Calculated properties

Calculations on the reaction RuCpEt(CO)2 → Ru(C5H5)(CO)2* + Et* (RuCpEt(CO)2 = dicarbonyl(cyclopentadienyl)(ethyl)ruthenium) on bare TiN(100) (1.16 nm² cell) with r2SCAN+rVV10 (remark: not checked against measurements) yield an annealed-surface reaction energy, separated reactants to adsorbed products of -2.45 eV.